Computed values

ωB97M-V/SMD//B3LYP-D4 gives the aqueous cleavage of the Ge-Si bond of GeH-Si at a corner of a ten-atom cage cut from silicon and capped with H, as on a (111) face, with Si elsewhere (a cluster model of SiGe) by F⁻ (3 further explicit waters, etchant at 1 mol/L, direct path with no adduct) (remark: this method missed its lab check) a relative electronic energy of the pre-reactive complex (separated reactants set to zero) of -28.9 kJ/mol, an electronic energy of the first transition state relative to the separated reactants (Ge-F forms, Ge-O forms and Ge-Si breaks) of 106.9 kJ/mol, an electronic energy of intermediate IM (target bond cleaved, entering group bonded to the central atom) measured from the separated-reactant limit of 94.6 kJ/mol, a TS2 electronic energy (H transfer, vs. free reactants) of 119.6 kJ/mol and an E_elec(PC) rel. to isolated reactants of 15.1 kJ/mol. ωB97M-V/SMD//B3LYP-D4 gives the aqueous oxidation of the Ge-Si bond of Ge(SiH3)(OH)2-SiH3 (a cluster model of SiGe) by HO2⁻ (3 further explicit waters, etchant at 1 mol/L, multistep oxidation) (remark: this method missed its lab check) a relative electronic energy of the pre-reactive complex (separated reactants set to zero) of -43.0 kJ/mol, an electronic energy of adduct IM1 with respect to the separated reactants of -56.3 kJ/mol, an electronic energy of the second transition state relative to the separated reactants (Si-O forms and Ge-O breaks) of -43.7 kJ/mol, an electronic energy of the second intermediate relative to the separated reactants (with the bond whole) of -66.5 kJ/mol, an electronic energy of TS3 (Ge-Si bond cleavage) relative to the separated reactants of -54.8 kJ/mol and an electronic energy of the third intermediate relative to the separated reactants (with the bond broken and nothing in its place) of -84.7 kJ/mol. ωB97M-V/SMD//B3LYP-D4 gives Si-Si bond oxidation by Cl₂ in water (silicon cluster model Si(SiH₃)₂(OH)-SiH₃) (3 further explicit waters, etchant at 1 mol/L, one-step oxidation) (remark: this method missed its lab check) a relative electronic energy of the pre-reactive complex (separated reactants set to zero) of -41.1 kJ/mol, an electronic energy of the transition state relative to the separated reactants (2 Si-Cl bonds form, Si-Si breaks and Cl-Cl breaks) of 8.4 kJ/mol and an E_elec(PC) rel. to isolated reactants of -467.8 kJ/mol. ωB97M-V/SMD//B3LYP-D4 gives aqueous-phase Si–H hydrolysis by H2O in the Si(SiH₃)(OH)₂-H cluster model of Si (3 further explicit waters, in pure water, associative path) (remark: this method missed its lab check) a relative electronic energy of the pre-reactive complex (separated reactants set to zero) of -40.5 kJ/mol, an electronic energy of the first saddle point (Si–O bond making with 2 H transfers) relative to the separated-reactant asymptote of 36.9 kJ/mol, an E_elec rel. to isolated reactants (INT, adduct) of 29.8 kJ/mol, a relative electronic energy of TS2 (Si–H scission with H transfer, separated reactants = 0) of 51.3 kJ/mol and an E_elec(PC) rel. to isolated reactants of -100.5 kJ/mol. ωB97M-V/SMD//B3LYP-D4 gives the aqueous cleavage of the Si-O bond of Si(OH)F2-OH by OH⁻ (3 further explicit waters, etchant at 1 mol/L, associative path) (remark: this method missed its lab check) a relative electronic energy of the pre-reactive complex (separated reactants set to zero) of -112.1 kJ/mol, an electronic energy of the first saddle point (Si–O bond making with H transfer) relative to the separated-reactant asymptote of -58.4 kJ/mol, an E_elec rel. to isolated reactants (INT, adduct) of -139.3 kJ/mol, an electronic energy of TS2 (Si–O bond cleavage and 2 H transfers) relative to separated reactants of -58.6 kJ/mol and an E_elec(PC) rel. to isolated reactants of -139.2 kJ/mol. ωB97M-V/SMD//B3LYP-D4 predicts that aqueous acid attack by H₃O⁺ on cluster-modeled InAs (In(OH)₂(H₂O)-AsH₂) with hydrolytic In-As bond rupture (3 further explicit waters, etchant at 1 mol/L, hydrolysis) (remark: this method missed its lab check; includes the metal's uptake of water; the metal may hold too few waters) has a relative electronic energy of the pre-reactive complex (separated reactants set to zero) of -126.5 kJ/mol, an electronic energy of the first transition state relative to the separated reactants (3 H transfers) of -2.8 kJ/mol, an electronic energy of the intermediate relative to the separated reactants (with the bond whole and no new group other than water on the metal) of -61.4 kJ/mol, a TS2 electronic energy (In-As bond breaks, vs. free reactants) of -43.6 kJ/mol and an E_elec(PC) rel. to isolated reactants of -54.2 kJ/mol. ωB97M-V/SMD//B3LYP-D4 gives the aqueous cleavage of the Si-H bond of SiH(GeH3)2-H (a cluster model of SiGe) by OH⁻ (3 further explicit waters, etchant at 1 mol/L, associative path) (remark: this method missed its lab check) a relative electronic energy of the pre-reactive complex (separated reactants set to zero) of -21.8 kJ/mol, a ΔE_elec of TS1 (Si-O formation) vs. separated reactants of -14.1 kJ/mol, an electronic energy of adduct IM1 with respect to the separated reactants of -40.2 kJ/mol, a TS2 electronic energy (Si-H bond breaks, vs. free reactants) of 8.5 kJ/mol, a ΔE_el(separated reactants → IM2, bond broken and new group on the central atom) of 0.7 kJ/mol and an electronic energy of the hydrogen-transfer transition state (TS3) referenced to the infinitely separated reactants of 6.8 kJ/mol. ωB97M-V/SMD//B3LYP-D4 gives Si-O bond breaking by HF₂⁻(aq) in SiO₂ modeled as a Si(OH)F₂-OSiH₃ cluster (no further explicit waters, etchant at 1 mol/L, associative path) (remark: this method missed its lab check; with so few waters the separated reactants lie too high, so the etchant seems too reactive) a relative electronic energy of the pre-reactive complex (separated reactants set to zero) of -45.0 kJ/mol, a ΔE_elec of TS1 (Si-F formation) vs. separated reactants of -43.8 kJ/mol, an E_elec rel. to isolated reactants (INT, adduct) of -76.0 kJ/mol, an electronic energy of the second transition state (Si–O bond breaking with hydrogen transfer) with respect to the isolated reactants of -27.4 kJ/mol and an E_elec(PC) rel. to isolated reactants of -93.7 kJ/mol. ωB97M-V/SMD//B3LYP-D4 predicts that Si-O bond breaking by F⁻(aq) in SiO₂ modeled as a Si(OH)₃-OSi(OSiH₃)₃ cluster (3 further explicit waters, etchant at 1 mol/L, associative path) (remark: this method missed its lab check) has a relative electronic energy of the pre-reactive complex (separated reactants set to zero) of -65.2 kJ/mol, a ΔE_elec of TS1 (Si-F formation) vs. separated reactants of -62.1 kJ/mol, an E_elec rel. to isolated reactants (INT, adduct) of -74.8 kJ/mol, a TS2 electronic energy (Si-O bond breaks, vs. free reactants) of -36.5 kJ/mol and an E_elec(PC) rel. to isolated reactants of -49.7 kJ/mol. ωB97M-V/SMD//B3LYP-D4 gives aqueous-phase acidic hydrolysis of the silicon–nitrogen bond by H₃O⁺ in silicon nitride modeled as the Si(NH₂)(OH)₂-NH₂ cluster (3 further explicit waters, etchant at 1 mol/L, associative path) (remark: this method missed its lab check) a relative electronic energy of the pre-reactive complex (separated reactants set to zero) of -92.1 kJ/mol, a ΔE_elec of TS1 (Si-O formation) vs. separated reactants of -71.3 kJ/mol, an electronic energy of adduct IM1 with respect to the separated reactants of -98.7 kJ/mol, a TS2 electronic energy (H transfer, vs. free reactants) of -86.1 kJ/mol, a relative electronic energy of the second intermediate (adduct, separated reactants set to zero) of -87.4 kJ/mol and a ΔE_el for separated reactants → TS3 (2 H transferred) of -80.7 kJ/mol. ωB97M-V/SMD//B3LYP-D4 predicts that the aqueous cleavage of the Sb-O bond of Sb(OH)2-OSb(OH)2 (a cluster model of the native oxide of a III-V compound of Sb) by acid hydrolysis with H3O⁺ (3 further explicit waters, etchant at 1 mol/L, associative path) (remark: this method missed its lab check; probably too high, as the hydronium must stay beside the bond) has a relative electronic energy of the pre-reactive complex (separated reactants set to zero) of -53.4 kJ/mol, a ΔE_elec of TS1 (Sb-O formation) vs. separated reactants of -50.7 kJ/mol, an electronic energy of adduct IM1 with respect to the separated reactants of -57.1 kJ/mol, a TS2 electronic energy (H transfer, vs. free reactants) of -38.6 kJ/mol, a relative electronic energy of the second intermediate (adduct, separated reactants set to zero) of -57.0 kJ/mol and an electronic energy of the hydrogen-transfer transition state (TS3) referenced to the infinitely separated reactants of -45.8 kJ/mol. ωB97M-V/SMD//B3LYP-D4 gives the aqueous cleavage of the Si-C bond of Si(CH3)3-CH3 (a cluster model of a low-k organosilicate) by HF2⁻ (3 further explicit waters, etchant at 1 mol/L, direct path with no adduct) (remark: this method missed its lab check) a relative electronic energy of the pre-reactive complex (separated reactants set to zero) of -20.0 kJ/mol, an electronic energy of the transition state relative to the separated reactants (Si-F forms, Si-C breaks and H transfer) of 120.2 kJ/mol and an E_elec(PC) rel. to isolated reactants of -111.9 kJ/mol. ωB97M-V/SMD//B3LYP-D4 predicts that Si–O scission in Si(OH)₃-OH by HF(aq) (2 further explicit waters, etchant at 1 mol/L, associative path) (remark: this method missed its lab check) has a relative electronic energy of the pre-reactive complex (separated reactants set to zero) of -35.4 kJ/mol, an electronic energy of the first saddle point (Si–F bond making with 2 H transfers) relative to the separated-reactant asymptote of 1.6 kJ/mol, an electronic energy of adduct IM1 with respect to the separated reactants of -15.8 kJ/mol, an electronic energy change from the isolated reactants to transition state 2 (2 transfers of hydrogen) of -13.2 kJ/mol, a relative electronic energy of the second intermediate (adduct, separated reactants set to zero) of -46.7 kJ/mol and an electronic energy of TS3 (Si-O bond cleavage) relative to the separated reactants of -39.1 kJ/mol. ωB97M-V/SMD//B3LYP-D4 gives the aqueous cleavage of the Ga-As bond of Ga(OH)2(H2O)-AsH2 (a cluster model of GaAs) by water (4 further explicit waters, in pure water, hydrolysis) (remark: this method missed its lab check; includes the metal's uptake of water; the metal may hold too few waters) a relative electronic energy of the pre-reactive complex (separated reactants set to zero) of -72.3 kJ/mol, an electronic energy of the first transition state relative to the separated reactants (H transfer) of 18.8 kJ/mol, an electronic energy of the intermediate relative to the separated reactants (with the bond whole and no new group other than water on the metal) of -30.4 kJ/mol, a TS2 electronic energy (Ga-As bond breaks, vs. free reactants) of -34.0 kJ/mol and an E_elec(PC) rel. to isolated reactants of -48.7 kJ/mol. ωB97M-V/SMD//B3LYP-D4 predicts that breaking of the Si–O bond in the SiO₂ model compound Si(OSiH₃)₂(OH)-OSiH₃ by the HO₂⁻ ion (its O–O bond remaining unbroken) under aqueous conditions (3 further explicit waters, etchant at 1 mol/L, associative path) (remark: this method missed its lab check) has a relative electronic energy of the pre-reactive complex (separated reactants set to zero) of -83.0 kJ/mol, a ΔE_elec of TS1 (Si-O formation) vs. separated reactants of -33.2 kJ/mol, an E_elec rel. to isolated reactants (INT, adduct) of -78.9 kJ/mol, a TS2 electronic energy (Si-O bond breaks, vs. free reactants) of -27.4 kJ/mol and an E_elec(PC) rel. to isolated reactants of -59.0 kJ/mol. ωB97M-V/SMD//B3LYP-D4 predicts that the aqueous cleavage of the Sn-O bond of Sn(OH)3-OSn(OH)2CH3 (a cluster model of a tin-oxo resist) by water (3 further explicit waters, in pure water, hydrolysis) (remark: this method missed its lab check; includes the metal's uptake of water; the metal may hold too few waters; forms with a further bridge, which can be much lower, were left out) has a relative electronic energy of the pre-reactive complex (separated reactants set to zero) of -123.9 kJ/mol, a transition-state electronic energy for Sn–O bond cleavage relative to separated reactants of -84.4 kJ/mol and an E_elec(PC) rel. to isolated reactants of -86.9 kJ/mol. ωB97M-V/SMD//B3LYP-D4 gives Si-O bond breaking by OH⁻(aq) in SiO₂ modeled as a SiF₃-OSi(OSiH₃)₃ cluster (3 further explicit waters, etchant at 1 mol/L, associative path) (remark: this method missed its lab check) a relative electronic energy of the pre-reactive complex (separated reactants set to zero) of -31.5 kJ/mol, an electronic energy of adduct IM1 with respect to the separated reactants of -181.5 kJ/mol, an electronic energy change from the separated reactants to the second transition state, in which a new Si–O bond is formed of -150.4 kJ/mol, a relative electronic energy of the second intermediate (adduct, separated reactants set to zero) of -165.7 kJ/mol, an electronic energy of the third transition state relative to the separated reactants (Si-O breaks and 3 H transfers) of -109.4 kJ/mol and an E_elec(PC) rel. to isolated reactants of -166.8 kJ/mol. ωB97M-V/SMD//B3LYP-D4 gives the aqueous cleavage of the Sc-O bond of Sc(OH)2(H2O)-OSc(OH)2(H2O) (a cluster model of Sc2O3) by F⁻ (3 further explicit waters, etchant at 1 mol/L, a path on which the metal first binds the new group) (remark: this method missed its lab check; includes the metal's uptake of water; the metal may hold too few waters; forms with a further bridge, which can be much lower, were left out) a relative electronic energy of the pre-reactive complex (separated reactants set to zero) of -138.2 kJ/mol, a ΔE_elec of TS1 (Sc-F formation) vs. separated reactants of -102.9 kJ/mol, an electronic energy of the intermediate (bond intact, new non-water ligand on the metal) relative to separated reactants of -181.3 kJ/mol, a TS2 electronic energy (Sc-O bond breaks, vs. free reactants) of -141.1 kJ/mol and an E_elec(PC) rel. to isolated reactants of -140.8 kJ/mol. ωB97M-V/SMD//B3LYP-D4 gives Si-H cleavage by HF₂⁻(aq) in Si(SiH₃)₃-H (cluster model for Si) (3 further explicit waters, etchant at 1 mol/L, associative path) (remark: this method missed its lab check) a relative electronic energy of the pre-reactive complex (separated reactants set to zero) of -22.5 kJ/mol, an electronic energy of the first saddle point (Si–F bond making with 2 H transfers) relative to the separated-reactant asymptote of 14.5 kJ/mol, an E_elec rel. to isolated reactants (INT, adduct) of 6.6 kJ/mol, a relative electronic energy of TS2 (Si–H scission with H transfer, separated reactants = 0) of 43.9 kJ/mol and an E_elec(PC) rel. to isolated reactants of -71.6 kJ/mol. ωB97M-V/SMD//B3LYP-D4 gives the aqueous cleavage of the Si-N bond of SiCl(OH)2-NHSiH3 (a cluster model of nitride with leftover Cl) by water (3 further explicit waters, in pure water, associative path) (remark: this method missed its lab check) a relative electronic energy of the pre-reactive complex (separated reactants set to zero) of -40.7 kJ/mol, a ΔE_elec of TS1 (Si-O formation) vs. separated reactants of -17.5 kJ/mol, an electronic energy of adduct IM1 with respect to the separated reactants of -37.4 kJ/mol, a TS2 electronic energy (H transfer, vs. free reactants) of -4.2 kJ/mol, a relative electronic energy of the second intermediate (adduct, separated reactants set to zero) of -10.2 kJ/mol and an electronic energy of the hydrogen-transfer transition state (TS3) referenced to the infinitely separated reactants of -4.6 kJ/mol. ωB97M-V/SMD//B3LYP-D4 predicts that the aqueous reaction in which H₃PO₄ breaks the Sn-O bond of the Sn(CH₃)(OH)₂-OSn(OH)₂CH₃ cluster (a model for a tin-oxo metal oxide resist) (3 further explicit waters, etchant at 1 mol/L, a path on which the metal first binds the new group) (remark: this method missed its lab check; includes the metal's uptake of water; the metal may hold too few waters; forms with a further bridge, which can be much lower, were left out) has a relative electronic energy of the pre-reactive complex (separated reactants set to zero) of -99.8 kJ/mol, an electronic energy of the 1st intermediate (target bond intact, non-water ligand added to the metal) minus the sum of the electronic energies of the isolated reactants of -102.9 kJ/mol, an electronic energy change from the isolated reactants to transition state 2 (3 transfers of hydrogen) of -86.6 kJ/mol, a relative electronic energy of intermediate 2 with the bond uncleaved and a new ligand other than water at the metal center (separated reactants = 0) of -121.0 kJ/mol and an E_elec(PC) rel. to isolated reactants of -107.2 kJ/mol. ωB97M-V/SMD//B3LYP-D4 gives the silicon nitride wet-etch step in which aqueous HF with acetic acid breaks the Si-N bond of the model cluster Si(NH₂)₂F-NHSiH₃ (3 further explicit waters, etchant at 1 mol/L, its parts already together, associative path) (remark: this method missed its lab check) a relative electronic energy of the pre-reactive complex (separated reactants set to zero) of -59.1 kJ/mol, a ΔE_elec of TS1 (Si-F formation) vs. separated reactants of -53.9 kJ/mol, an electronic energy of adduct IM1 with respect to the separated reactants of -131.3 kJ/mol, a TS2 electronic energy (H transfer, vs. free reactants) of -114.5 kJ/mol, a relative electronic energy of the second intermediate (adduct, separated reactants set to zero) of -129.9 kJ/mol and a relative electronic energy of TS3 (Si–O bond forming, separated reactants = 0) of -117.5 kJ/mol. ωB97M-V/SMD//B3LYP-D4 gives the aqueous HF/acetic acid etch step that breaks the Si-O bond of the SiO₂ model cluster Si(OH)₂F-OSi(OH)₃ (3 further explicit waters, etchant at 1 mol/L, its parts already together, associative path) (remark: this method missed its lab check) a relative electronic energy of the pre-reactive complex (separated reactants set to zero) of -66.3 kJ/mol, a ΔE_elec of TS1 (Si-F formation) vs. separated reactants of -49.5 kJ/mol, an electronic energy of adduct IM1 with respect to the separated reactants of -67.5 kJ/mol, an electronic energy change from the isolated reactants to transition state 2 (2 transfers of hydrogen) of -39.5 kJ/mol, a relative electronic energy of the second intermediate (adduct, separated reactants set to zero) of -52.6 kJ/mol and an electronic energy of TS3 (Si-O bond cleavage) relative to the separated reactants of -45.6 kJ/mol. ωB97M-V/SMD//B3LYP-D4 gives the aqueous cleavage of the Si-Si bond of SiH2(SiH3)-SiH3 (a cluster model of silicon) by H2F3⁻ (3 further explicit waters, etchant at 1 mol/L, associative path) (remark: this method missed its lab check) a relative electronic energy of the pre-reactive complex (separated reactants set to zero) of -20.8 kJ/mol, an electronic energy of the first saddle point (Si–F bond making with 2 H transfers) relative to the separated-reactant asymptote of 11.8 kJ/mol, an E_elec rel. to isolated reactants (INT, adduct) of 5.2 kJ/mol, an electronic energy of the second transition state relative to the separated reactants (Si-Si breaks and 2 H transfers) of 54.7 kJ/mol and an E_elec(PC) rel. to isolated reactants of -118.0 kJ/mol.